Calculated properties

2H-copper scandium oxide (under biaxial strain of -1% in the (0001) plane) was studied in PBEsol (remark: doubtful), where its hole effective mass (harmonic mean over directions) equals 1.758 m₀ and its average of the two in-plane principal stresses (tension taken as positive) equals -2.424 GPa.
In2Ge2O7 [Fd-3m] (+1.2% biaxial strain in the (001) plane) was studied in PBEsol (remark: doubtful), where its hole effective mass (harmonic mean over directions) equals 1.726 m₀.
rhombohedral Rb2Li2AsBr [R3m, rhombohedral] was studied in PBEsol (remark: doubtful: the gap is so narrow that the bands may be inverted), where its hole effective mass (harmonic mean over directions) equals 1.566 m₀.
rhombohedral K2TeCl3I3 [R3m, rhombohedral] was studied in PBEsol (remark: doubtful), where its hole effective mass (harmonic mean over directions) equals 1.447 m₀.